## reaction MoH* + H* → Mo* + H2* on Mo/N-terminated β-Mo2N(001)
optB88-vdW//rev-vdW-DF2 results
remark: the same calculation in rev-vdW-DF2 missed its lab check; only an estimate, as no saddle converged
activation energy relative to the separately adsorbed reactants: 0.99 eV

## amorphous In-Ga-Zn oxide (In:Ga:Zn = 2:1:1), O atom (neighbours Ga at 1.91 Å (which has 5 O), In at 2.06 Å (5 O), In at 2.09 Å (5 O)), defect-free, quenched sample 1
HSE06 ΔSCF on r²SCAN geometries results
remark: not checked against measurements; a learned potential made the glass
O 1s binding energy relative to the average for oxygen in the defect-free film: 0.07 eV

## O(ads) on Ru(0001) precovered with acac (C5H7O2) at 1.9 ligands/nm², 1.59 nm² cell, acac: acetylacetonate
rev-vdW-DF2 results
minimum adsorbate–surface O–Ru distance: 2.00 Å

## NiAl [Pm-3m, #221], free-standing (100) slab, 0.43 nm thick,, 3 atomic layers, both faces Al-terminated, 300 K, current along [010]
RPBE on rescaled r²SCAN geometries results
remark: not checked against measurements
width-normalised Sharvin conductance GSh/W: 7.99 G₀/nm
ballistic conductance normalised to cross-sectional area: 1.42 ×10¹⁵ S/m²
bulk-normalized ballistic conductance per area: 1.47
conductivity relative to bulk at the same constant relaxation time: 1.41

## 3-atom Co nucleus on a Cu(111) substrate, lowest heaped or upright form
r²SCAN+rVV10 results
closest Co···Co contact within the cluster: 2.28 Å
shortest interatomic distance to Cu in the surface: 2.40 Å
cluster net charge from Bader analysis: 0.39 e
sum of the Hirshfeld spin moments of the cluster atoms: 6.8 μ_B
cluster–support adhesion energy, E_adh (gas-phase cluster fixed in the adsorbed geometry as reference, positive for binding): 4.92 eV

## anatase (TiO2), Fe_Ti, charge -1, spin 5/2, about D2d symmetry, nucleus: O with 2 Ti at 1.88 to 1.95 Å and 1 Fe at 1.98 Å, 1.98 Å from the atom with the most spin, mean of 4 alike
HSE06 results
isotropic hyperfine parameter a for ¹⁷O: -13.9 MHz
electron–nuclear dipolar coupling constant T for ¹⁷O (A∥ = A_iso + 2T): -2.03 MHz
electric quadrupole interaction constant eQV_zz/h of O-17: -1.46 MHz
ηQ: 0.40
∫(ρ↑ − ρ↓) dV over the atom's Voronoi cell: 0.093 electrons
s-orbital spin population in the atom's PAW sphere: 0.008 electrons

## Al-doped rutile TiO2 with 2 Al replacing Ti and 1 O vacancy per 16 formula units, lowest arrangement found, (100) film at -1% biaxial strain, space group Cm, the ideal rutile cell's axes
PBEsol results
remark: the same calculation in PBEsol on the r2SCAN+rVV10 structure missed its lab check; the rutile cell can't hold a distortion that may lower it
ion-clamped dielectric constant in the a direction: 6.22
high-frequency relative permittivity ε∞ in the b direction: 6.09
cc component of the high-frequency dielectric tensor ε∞: 7.64

## CoCp(CO)2 adsorbed on Co/Si-terminated CoSi(100) precovered with 20.5 Co per nm², 1.56 nm² cell
optB88-vdW//rev-vdW-DF2 results
remark: the same calculation in rev-vdW-DF2 missed its lab check on clean surfaces; a pose with a barely broken bond is lower; an adsorbed state may be short-lived; it may split as it lands
energy of adsorption (negative = exothermic): -3.09 eV

## gas-phase dissociative ionization e⁻ + Rh(C5Me5)(cod) → Rh(C5Me5)⁺ + cod + 2 e⁻, cod: 1,5-cyclooctadiene
r²SCAN-D4//ωB97X-D3(BJ) results
remark: not checked against measurements
thermochemical threshold at 0 K: 9.49 eV

## InGaZnO4 [P2/m], Si on Ga's site next to a vacancy of Zn, Ga and Zn ordered in rows, charge 0, spin 1/2, about C1 symmetry, nucleus: O with 1 Ga at 1.89 Å and 1 Zn at 1.99 Å, with the most spin
HSE06 results
remark: this charge is never the stable one
isotropic hyperfine parameter a for ¹⁷O: -47.5 MHz
electron–nuclear dipolar coupling constant T for ¹⁷O (A∥ = A_iso + 2T): -127 MHz
electric quadrupole interaction constant eQV_zz/h of O-17: -13.8 MHz
ηQ: 0.41
∫(ρ↑ − ρ↓) dV over the atom's Voronoi cell: 0.855 electrons
s-orbital spin population in the atom's PAW sphere: 0.012 electrons

## reaction Al(Cp)* → Al* + (Cp)* on Al-terminated RuAl(100)
harmonic transition-state theory on RPBE//rev-vdW-DF2 results
remark: DFT didn't follow the whole path
log10 of the forward rate coefficient in s⁻¹ at 200 °C: 6.4
log10 of the forward rate coefficient in s⁻¹ at 300 °C: 7.3
log10 of the forward rate coefficient in s⁻¹ at 400 °C: 8.1
log10 of the reverse rate coefficient in s⁻¹ per surface site at 300 °C, for unit coverages of the reacting species: 6.7
log10 of the reactive sticking probability at 300 °C: -5.1

## interstitial hydrogen in amorphous indium gallium oxide (In:Ga = 1:1), 180-atom sample no. 6
HSE06 (relaxed in HSE06) results
remark: a learned potential made the glass; the activation energy is too high, to judge by measurements
Em (long-range, from the deepest site), q = +1: 1.49 eV